Calculated properties

Compound, Space group, Case, Theory, Remark, Result, lab value
tetragonal Mg₂CdZnO₄, "P4/mmm, #123", -, HSEsol, -, calculated widest gap near the Fermi level 1.716 eV; calculated gap between filled and empty levels 1.716 eV, -
monoclinic Hf₂VS₃Te₃, "Cm, #8", -, rev-vdW-DF2, doubtful, density of states within about 0.2 eV of the Fermi level 0.681 states/eV per atom, -
orthorhombic Th₃Rh₃AlGa₂, "Amm2, #38", -, DFT (LDA), doubtful: it includes the strain energy of another functional's geometry, energy of mixing from ThRhAl and ThRhGa in the P-62m structure -3.621 meV/atom, -
L10 PdAu, -, -, EAM (force field), -, elastic Debye temperature 206.7 K, -
Na2MgPb, P63/mmc, "(10-10) surface, 17.8 Å film", SevenNet-l3i5+D3(BJ) (machine-learned potential), -, surface energy 0.60 J/m², -
hexagonal close-packed aluminum, -, "(101̄0) facet, 4.9 Å film", CHGNet 0.3.0 (machine-learned potential), -, surface energy 0.46 J/m², "Al (fcc, Fm-3m): mean surface energy = 1.169 J/m² (polycrystal, ultrasonic measurement)"
orthorhombic LuYNi₂In, "Amm2, #38", "(010) facet, 7.7 Å film", DFT-PBE, -, calculated band gap 0.00 eV, -
InGaAl2Sb4, P-4m2, -, DFT-PBE, -, elastic constant C13 32.64 GPa; elastic constant C33 69.21 GPa; elastic constant C44 32.71 GPa, -